DFT results

formula & symmetry & method & result \\
\hline
YNiIrSi2 & I-4m2 & HSE & calculated bandgap 0.0 eV \\
AsB2Ta3 & P6_3/mmc & r²SCAN & volume 14 Å3/atom \\
La3O3Se & R-3 & r²SCAN & calculated bandgap 0.3 eV \\
CaMg6Zn2 & P4/mmm & r²SCAN & ε′(633 nm) -23; imaginary relative permittivity (2nk) at 633 nm 16 \\